DFT results

Compound; Symmetry; System; Method; Remark; Result
In-Ga-Zn oxide (amorphous, 1:4:1 metal atomic ratio); -; "Ga atom (bonded to 4 O; 3.40 Å from the defect) at an O vacancy holding one H (charge -1; as H on metal; the missing O was bonded to 1 In, 1 Ga and 2 Zn; nearest metals Zn at 1.9 Å, Zn at 2.0 Å, Ga at 2.2 Å, In at 2.2 Å and Ga at 3.4 Å)"; r²SCAN; "not checked against measurements; a learned potential made the glass; metals trap two of the electrons, and in HSE06 such forms are almost never as stable as charge +1; includes a lasting rearrangement of the glass; without the cell's charged background, about 0.2 eV higher per unit of positive charge; with the core hole its sign may differ"; "Ga 1s BE shift (initial state only) vs. mean Ga BE of the defect-free film 0.07 eV; initial-state contribution to the Ga 1s binding energy shift, referenced to the same atom with no defect present -0.01 eV"
Br-passivated 2×1 Si(100) surface with each dimer atom capped by a single Br; -; one impact of a neutral 50 eV Ar atom, incident at 75° from the normal, on a line that passes 1.18 Å from Br 2.1 Å above the top and 0.66 Å from Br 2.1 Å above the top, slab at 0 K, depths below the host's highest atom, negative above it; r2SCAN molecular dynamics; one trajectory, not a mean; "E_kin of the slab at 0.8 fs 0.00 eV; E_kin of the slab at 5 fs 0.00 eV; E_kin of the slab at 9.2 fs 0.00 eV; E_kin of the slab at 13.4 fs 0.00 eV; E_kin of the slab at 17.6 fs 0.00 eV; E_kin of the slab at 21.7 fs 0.00 eV"
amorphous HfO2 with 6.7 OH per nm²; -; "N atom (in C6H17HfN2O; bonded to 2 C and Hf; one of 2 alike) of the adsorbed product of the step O-Hf(NEtMe)3* + H2O → O-Hf(NEtMe)2(OH)* + HNEtMe (earlier: Hf(NEtMe)4 binds at O-H and loses NEtMe as HNEtMe), coverage 0.84 per nm²"; r2SCAN on r2SCAN+rVV10 geometries; "one small patch, and a learned potential made the glass; the product may have lower forms"; "N Bader charge (ground state) -1.30 e; final-state partial charge on N from Bader analysis, including the charge of the core hole -1.21 e; increase in the adsorbate's Bader electron population with the core hole (an overestimate of the charge transfer) 0.16; peak-to-peak variation of the initial-state nitrogen 1s shift among like atoms 0.26 eV"
cleavage of the Si–O bond in the Ti silicate model cluster SiF3-OTi(OH)3 by aqueous HF; -; 3 further explicit waters, etchant at 1 mol/L, associative path; LC-ωPBE-D3(BJ)/SMD//B3LYP-D4; "this method missed its lab check; includes the metal's uptake of water; the metal may hold too few waters; forms with a further bridge, which can be much lower, were left out"; "ΔG(separated reactants → adduct IM3) at 25 °C -16.4 kJ/mol; ΔG(separated reactants → adduct Int4) at 25 °C -9.6 kJ/mol; Gibbs energy at 25 °C of the fifth transition state, in which the silicon–oxygen bond breaks, measured from the separate reactants 15.8 kJ/mol; relative free energy of the product complex (PC) at 25 °C, with the sum of the isolated reactants set to zero -6.1 kJ/mol"
diamond-cubic germanium; Fd-3m; Ir(Ge) center, in its lowest form at each charge; r²SCAN; the spin is unsure; "relaxation volume in charge state -1 with the Fermi level at the valence band maximum -2.4 Å³; relaxation volume ΔV_rel of the -1 charge state, Fermi energy at the conduction band edge -9.8 Å³; lowest (most negative or least positive) strain derivative of the formation energy among defect orientations, (001) biaxial tension, charge state -1, Fermi level at the valence band maximum -52 meV/%; largest (most positive) strain derivative of the formation energy among defect orientations, (001) biaxial tension, charge state -1, Fermi level at the valence band maximum 47 meV/%; lowest slope of formation energy vs. tensile strain among defect orientations, uniaxial stress along [110], charge -1, Fermi level at the valence band maximum -98 meV/%; maximum strain derivative of the defect formation energy over orientations, uniaxial tension along [110], charge state -1, Fermi level at the VBM 47 meV/%"
loss of H⁺ from the neutral complex [Mn(SO4)(H2O)5] to give [Mn(SO4)(OH)(H2O)4]⁻ in water; -; ligand, in any protonation state: sulfate; ωB97M-V/SMD//B3LYP-D4 with 12 explicit outer waters; "this method missed its lab check; the method's mean absolute error on like measurements is 1.6 log units"; "acidity constant pK_a at 25 °C 11.5; standard molar Gibbs energy of reaction at 25 °C 65.7 kJ/mol"
adsorbed cyclo-CH2CH2CH2CH2CH2CH on the (100) surface of rhodium; -; -; r2SCAN+rVV10//rev-vdW-DF2; the same calculation in rev-vdW-DF2 missed its lab check; ΔE_form (ref. CH4(g) and H2(g)) 3.87 eV
added Mo atom in a-MgSiO3; -; charge +2, mean over cells' lowest sites; r²SCAN; "this method missed its lab check; a learned potential made the glass"; dNN of Mo 2.08 Å
[Zr(C8H4O4)(OH)2(H2O)3]⁰(aq); -; "capped octahedral, singlet, ligand bound by 2 carboxyl O; ligand, in any protonation state: phthalate"; ωB97M-V/SMD//B3LYP-D4 with no outer waters; -; "IAO partial charge of Zr 1.74 e; intrinsic atomic orbital charge on the phthalate ligand -1.28 e; ⟨q_IAO⟩ of the H₂O ligands 0.15 e; average IAO charge per hydroxide ligand -0.46 e; q_IAO(most positive H) 0.437 e"
CCHCHCC(ads) → CHCC(ads) + CHC(ads) on Cu(111); -; -; harmonic transition-state theory on rev-vdW-DF2; this method missed its lab check on barriers; "log10 of the forward rate constant in s⁻¹ at 200 °C -7.1; log10 of the forward rate constant in s⁻¹ at 300 °C -3.4; log10 of the forward rate constant in s⁻¹ at 400 °C -0.9; lg(k_rev/s⁻¹) at 300 °C, site-normalised, unit coverages 8.0"
amorphous Ru50Ti50 with one Ru atom replaced by Si; -; mean over sites; PBEsol on r2SCAN geometries; "not checked against measurements; a learned potential made the glass; sites were chosen for an easy hop of the host's atom"; "energy gained on bringing a Ru vacancy from far away to a neighbouring site -0.11 eV; vacancy-mediated migration barrier into an adjacent Ru vacancy 0.55 eV"
interstitial O near the interface of amorphous HfO2 on amorphous InGaZnO4; -; 0.7 Å into the amorphous InGaZnO4 from interface 1, bonded to 1 In + 1 O at charge +1, bonded to 1 Ga + 1 In + 1 Zn at charge -2; r²SCAN; "one site in one model; the defect moves or rebonds away from this site; its depth differs with its charge; the same calculation in HSE06 missed its lab check"; defect effective U parameter centered on charge state 0 1.23 eV
β-silicon nitride; P6_3/m; Re(Si) center, charge +1, spin 1, about Cs symmetry, nucleus: Si with 4 N at 1.71 to 1.74 Å, 3.01 Å from the atom with the most spin, mean of 2 alike; r2SCAN on HSE06 geometries; -; atomic spin population (Voronoi partitioning) 0.015 electrons
amorphous InGaZnO4 (a-InGaZnO4); -; "hydroxyl's O at interstitial H (charge -1; with two electrons trapped on metals)"; LAK ΔSCF on r2SCAN geometries; "a learned potential made the glass; some sites may ionize in a larger cell; some sites aren't minima in HSE06; most sites include a lasting rearrangement of the glass; most sites are probably less stable than at charge +1"; 1-standard-deviation spread of the O 1s XPS chemical shift over 64 sites 0.47 eV
Pt(111)/wz-Al0.67Sc0.33N(0001)/Pt(111) heterostructure under short-circuit conditions; -; 8 cation planes thick, ordered alloy with zigzag chains of the rarer cation, fcc Pt strained to fit the film, abrupt single-domain model, polarized from bottom to top, with one added H atom in the layer of cation plane 4 from the bottom, one per 55 Å², neutral cell, planes counted from the interface that the polarization points away from; r2SCAN+rVV10; not checked against measurements; "Bader charge averaged over the cations in cation plane 7 2.23 e; Bader charge averaged over the cations in cation plane 8 2.18 e"
single Ru adatom at an A step (with a square microfacet), with Si in every third site of its edge, of Ru(0001); -; -; RPBE; "functionals disagree on its spin; the added element's arrangement is assumed"; E(step foot) − E(terrace) -0.983 eV